Calculations on Nb1 Ru4 Ta3 (I4/mmm) with DFT-PBEsol (remark: doubtful: the cell and its end members may not have kept one structure) yield an energy of mixing from TaRu and NbRu in the P4/mmm structure of -0.552 meV/atom.